Simulation summary

reaction Rh(Me-amd)(CO)2* → Rh(CO)2* + Me-amd* on Rh(111) precovered with 7.6 CO per nm², 1.57 nm² cell, Me-amd: N,N'-dimethylacetamidinate / RPBE//rev-vdW-DF2 (remark: the reactant is unbound in this method, so this means little) / activation energy from the adsorbed reactant 0.02 eV
reaction SiH3N(CH3)2* → N(CH3)2* + SiH3* on Si-terminated C54-TiSi2(111) precovered with 8.8 CH3 per nm², slab cell with a surface area of 1.36 nm² / harmonic transition-state theory on optB88-vdW//rev-vdW-DF2 (remark: the same calculation in rev-vdW-DF2 missed its lab check on clean surfaces' barriers; the barrier may be far too high, as the path may not begin at the reactant's lowest pose; the surface itself rearranges; the layer rearranges into a higher form than its reference, and a lower one may exist; may include a further rebuilding of the surface; the barrier may be far too high, as the top wasn't joined to the reactant; no saddle, as the path falls straight to the products; may be too fast, as any rise to the separated fragments isn't counted) / log10(sr) at 300 °C, with sr the reactive sticking coefficient without blocking by the layer -24.6
gaseous SiCl3(OSiMe3), name: trichloro(trimethylsiloxy)silane / binary-encounter-Bethe (BEB) theory on G0W0 levels//ωB97X-D3(BJ) (remark: not checked against measurements) / Maxwell-averaged electron ionisation rate coefficient ⟨σv⟩ at Te = 2 eV 3.7e-16 m³/s / Maxwell-averaged electron ionisation rate coefficient ⟨σv⟩ at Te = 3 eV 3.9e-15 m³/s / Maxwell-averaged electron ionisation rate coefficient ⟨σv⟩ at Te = 5 eV 3e-14 m³/s / Maxwell-averaged electron ionisation rate coefficient ⟨σv⟩ at Te = 10 eV 1.7e-13 m³/s
the reaction CH3NCH* → CH3N* + CH* on Al-terminated Ni2Al3(10-11) / r²SCAN+rVV10//rev-vdW-DF2 (remark: the same calculation in rev-vdW-DF2 missed its lab check) / activation energy from the adsorbed reactant 1.62 eV